Formula & Method & Remark & Rate per path of hopping in the easiest direction (25 °C) [s⁻¹] & Rate per path of hopping in the easiest direction (100 °C) [s⁻¹] & Rate per path of hopping in the easiest direction (250 °C) [s⁻¹] & Rate per path of hopping in the easiest direction (400 °C) [s⁻¹] \\
\hline
single Mo adatom on one pseudomorphic layer of Ag grown on Ru(0001) & transition-state theory on PBEsol with r2SCAN+rVV10's prefactor & not checked against measurements; the added element's arrangement is assumed; only a scale, as the barrier is under 3 kT & 4.1e+11 & 5.1e+11 & 6.4e+11 & 7.3e+11 \\